Computed values

| Crystal | Space group | System | Theory | Interatomic distance of the most elongated Ge-Te neighbor pair at 0% strain in tension [Å] | Interatomic distance of the most elongated Ge-Te neighbor pair at 1% strain in tension [Å] | Interatomic distance of the most elongated Ge-Te neighbor pair at 2.5% strain in tension [Å] |
|---|---|---|---|---|---|---|
| GeTe | R3m, no. 160 | polar rhombohedral structure, [21̄1̄0] uniaxial tension, remaining stresses fully relaxed | r²SCAN | 3.297 | 3.291 | 3.288 |